Rh(100) with one Rh atom 3.7 Å below the surface replaced by In was studied in rev-vdW-DF2, where its height of the indium atom over the uppermost atoms of the pristine surface equals -3.71 Å, its distance of In from the ideal lattice position equals 0.02 Å, its r(In–nearest Rh) equals 2.75 Å, its partial charge on In from Bader analysis equals 0.70 e and its largest host-lattice atomic displacement u_max equals 0.09 Å.

Within rev-vdW-DF2, the Si-terminated TaSi2(10-12) slab with one In atom substituted for Si in its uppermost atomic plane is found to have a height of the indium atom over the uppermost atoms of the pristine surface of 0.58 Å, a distance of In from the ideal lattice position of 0.59 Å, a r(In–nearest Si) of 2.88 Å, a r(In–nearest Ta) of 2.92 Å, a partial charge on In from Bader analysis of 0.01 e and a largest host-lattice atomic displacement u_max of 0.07 Å.

Within rev-vdW-DF2, In substituting for one Si atom at a depth of 4.5 Å in Si-terminated CoSi2(111) is found to have a height of the indium atom over the uppermost atoms of the pristine surface of -4.46 Å, a distance of In from the ideal lattice position of 0.08 Å, a r(In–nearest Co) of 2.47 Å, a r(In–nearest Si) of 2.75 Å, a partial charge on In from Bader analysis of 0.48 e and a largest host-lattice atomic displacement u_max of 0.26 Å.